ordered PbSe0.5Te0.5 in Fd-3m by GGA-PBEsol -> E − E(P4/mmm ordering) -28.47 meV per atom
Pb4SSeTe2 in Imm2 by GGA-PBEsol -> E − E(P4/mmm ordering) -15.23 meV per atom
intermetallic ZrPd6Ga in Cmmm, Cmmm order by HISS (remark: doubtful: it includes the strain energy of another functional's geometry) -> E − E(P4/mmm ordering) 30.76 meV per atom
intermetallic V6MnCo in Cmmm, Cmmm order by HISS (remark: doubtful: it includes the strain energy of another functional's geometry) -> E − E(P4/mmm ordering) -4.636 meV per atom
intermetallic Ta4CrFe3 in I4/mmm, I4/mmm order with 50% unlike pairs by r2SCAN meta-GGA (remark: doubtful) -> E − E(P4/mmm ordering) 5.263 meV per atom
ordered Ta1.5Nb0.5Mo in I4/mmm, I4/mmm order with 56% unlike pairs by rSCAN (remark: doubtful: it includes the strain energy of another functional's geometry) -> E − E(P4/mmm ordering) 10.60 meV per atom
La2AsN in R-3m by r2SCAN meta-GGA -> E − E(P4/mmm ordering) -230.3 meV per atom
FrCsPtH2 in P4/nmm by GGA-PBEsol -> E − E(P4/mmm ordering) -0.645 meV per atom
ordered SrTe0.25Se0.75 in Imma by DFT-LDA (remark: doubtful: it includes the strain energy of another functional's geometry) -> E − E(P4/mmm ordering) -1.783 meV per atom
intermetallic Zr3RuZn2 in I4/mmm, I4/mmm order with 56% unlike pairs by MACE-MPA-0 (machine-learned potential) -> E − E(P4/mmm ordering) 24.20 meV per atom
Mg4GaPb in Imma by BEEF-vdW (remark: doubtful: it includes the strain energy of another functional's geometry) -> E − E(P4/mmm ordering) -0.641 meV per atom
intermetallic ScAu6Zn in C2/m, C2/m order by HSE12s (remark: doubtful: it includes the strain energy of another functional's geometry) -> E − E(P4/mmm ordering) 2.246 meV per atom
intermetallic TaPt6Pb in Amm2 by BEEF-vdW (remark: doubtful: it includes the strain energy of another functional's geometry) -> E − E(P4/mmm ordering) 18.95 meV per atom
titanium ruthenium nickel silicide Ti2RuNi2Si5 in I4mm, I4mm order with 56% unlike pairs by HSE06 hybrid DFT (remark: doubtful: it includes the strain energy of another functional's geometry) -> E − E(P4/mmm ordering) 15.88 meV per atom
intermetallic TaVAl6 in Amm2 by BEEF-vdW (remark: doubtful: it includes the strain energy of another functional's geometry) -> E − E(P4/mmm ordering) 1.508 meV per atom
palladium aluminum antimonide Pd6AlSb in Cmmm by HSE06 hybrid DFT (remark: doubtful: it includes the strain energy of another functional's geometry) -> E − E(P4/mmm ordering) 4.482 meV per atom
indium zirconium nitride InZrN2 in Fd-3m by WC (remark: doubtful: it includes the strain energy of another functional's geometry) -> E − E(P4/mmm ordering) 47.72 meV per atom
ordered ScAs0.5Sb0.5 in Imma by r2SCAN meta-GGA -> E − E(P4/mmm ordering) -23.92 meV per atom
intermetallic AgGa6Sn in Amm2 by GGA-PBEsol (remark: doubtful: the cells may differ in a second way, such as a distortion that only some of them made, so their differences needn't come from the stated change) -> E − E(P4/mmm ordering) 2.475 meV per atom
intermetallic NbRu4Al3 in I41/amd by HSE06 hybrid DFT (remark: doubtful: it includes the strain energy of another functional's geometry) -> E − E(P4/mmm ordering) 1.405 meV per atom
HfZr2Zn3 in I4/mmm, I4/mmm order with 67% unlike pairs by DFT-LDA (remark: doubtful: it includes the strain energy of another functional's geometry) -> E − E(P4/mmm ordering) 1.129 meV per atom
BaCa3Se4 in Imma by DFT-LDA (remark: doubtful: it includes the strain energy of another functional's geometry) -> E − E(P4/mmm ordering) -4.857 meV per atom
nickel gallium germanide Ni9GaGe2 in I4/mmm, I4/mmm order with 56% unlike pairs by SevenNet-l3i5 (machine-learned potential) -> E − E(P4/mmm ordering) -0.415 meV per atom
intermetallic SrLa3Mg4 in I41/amd by vdW-DF-cx (remark: doubtful: it includes the strain energy of another functional's geometry) -> E − E(P4/mmm ordering) -1.426 meV per atom